Task: estimate the mBEEF result for a sheet of Nb2RhS6.
Answer: E_vac − EF 6.31 eV

Task: estimate the rVV10 result for a neutral O interstitial (O(i)) in Pt3SSe7Sn (P3m1) (48-atom cell, μi = μi(pure element)).
Answer: defect formation energy -0.63 eV

Q: What does r²SCAN+D3(BJ) give for a neutral V vacancy in AgVF6 (P42/mcm) (32-atom cell)?
A: The net spin magnetisation per cell is 1 Bohr magnetons and the max. atomic spin moment ms is 0.358 Bohr magnetons.

Q: What does r2SCAN give for the (10-10) surface of MgYAl (P-62m) (12.6 Å film)?
A: The mean nearest-neighbour distance is 2.934 Å, the film thickness (nucleus to nucleus) is 11.50 Å and the minimum interatomic distance is 2.830 Å.

Q: What does AM05 give for Cl substituting for S in MgHgS2 (I-42d) (1 in 16) (remark: doubtful: it includes the strain energy of another functional's geometry)?
A: The substitutional energy is 0.33 eV.

Task: estimate the r2SCAN result for Al2PSb(110) (I-42d) (slab thickness = 6.2 Å).
Answer: CBM depth below vacuum 4.99 eV

Q: What does r2SCAN give for GaGe2Ni2(100) (Pmmn) (slab thickness = 4.0 Å)?
A: The E_vac − EF is 4.67 eV.

Task: estimate the r²SCAN+SOC result for a neutral vanadium vacancy (Vac(V)) (6-fold site) in GaGe2V5 (C2/c) (32-atom cell, μi = μi(pure element)) (remark: doubtful: it includes the strain energy of another functional's geometry).
Answer: defect formation energy 2.42 eV